ScCu4Ga [F-43m] by PET-OMAD-S (machine-learned potential) => formation energy from the elements -0.3 eV per atom
ZrGe2O6 [P-31m] by DFT (PBEsol) => direction-averaged n(0) 2.171, signed birefringence (nε − nω) 0.010
V3Cu4 [P6/mmm] by r2SCAN meta-GGA => resistivity ρ at 300 K 44 μΩ-cm
MgAl2SeS3 [Cm] by r2SCAN meta-GGA => mass per unit volume 2.650 g/cm3, average nearest-neighbor distance ⟨dNN⟩ 2.314 Å, lattice constant a 7.381 Å, lattice parameter b 7.464 Å, unit-cell edge length c 5.767 Å, conventional unit-cell parameter β 91.19 deg